PBE+D3 run on AgLiCO₃ (P2₁, No. 4) (remark: doubtful: it includes the strain energy of another functional's geometry) finished: ΔH_mix relative to Ag₂CO₃ (P21/m) and Li₂CO₃ (P21/m) = 20.58 meV/atom